DFT results

crystal, case, functional, remark, energy of the heaped or upright form less the flat-lying form [eV]
clean α-MoO3(010) surface with an adsorbed W_3 cluster, no reaction with the surface, rev-vdW-DF2, the same calculation in r2SCAN+rVV10 missed its lab check; an atom lies within the surface; may include a change of the surface itself; rests on an intact structure that is metastable against reacting with the surface; the flat form isn't level, -0.67
Co_6 on single-layer WS2, no reaction with the surface, PBEsol, the same calculation in r2SCAN+rVV10 missed its lab check; rests on an intact structure that is metastable against reacting with the surface, -2.56
Sn_5 on single-layer MoS2, no reaction with the surface, rev-vdW-DF2, the same calculation in r2SCAN+rVV10 missed its lab check, -0.55
Au5 adsorbed on single-layer 1T-HfS2, no reaction with the surface, r²SCAN+rVV10, this method missed its lab check; the flat form isn't level, -0.56
graphene-supported Al_4 cluster, no reaction with the surface, rev-vdW-DF2, the same calculation in r2SCAN+rVV10 missed its lab check, 0.12
Ti5/Ti(0001), no reaction with the surface, PBEsol, the same calculation in r2SCAN+rVV10 missed its lab check; the program warned about an electronic state; the slab's magnetism may be an artefact; its magnetic state differs between methods, 1.63
"a 5-atom Cu cluster on bare Si0.5Ge0.5(100), with buckled dimers (p(2×2))", unreacted with the surface, rev-vdW-DF2, the same calculation in r2SCAN+rVV10 missed its lab check; an atom lies within the surface; rests on an intact structure that is metastable against reacting with the surface, -0.04
Zn2 cluster adsorbed on the clean (-111) surface of monoclinic HfO2, no reaction with the surface, rev-vdW-DF2, the same calculation in r2SCAN+rVV10 missed its lab check, 0.07
Bi_6 cluster adsorbed on Ta(110), no reaction with the surface, r²SCAN+rVV10, "this method missed its lab check; a larger cell may hold a lower, longer shape", 5.17
Cu_5 on TiN(111) with the next N plane completely substituted by O, no reaction with the surface, PBEsol, the same calculation in r2SCAN+rVV10 missed its lab check; an idealized termination; the flat form isn't level, -0.33
Ir_4/GaN(10-10) (clean surface), no reaction with the surface, PBEsol, "the same calculation in r2SCAN+rVV10 missed its lab check; a larger cell may hold a lower, longer shape; the flat form isn't level", 0.28
2-atom Ti cluster on a single sheet of h-BN, no reaction with the surface, r²SCAN+rVV10, this method missed its lab check, 0.47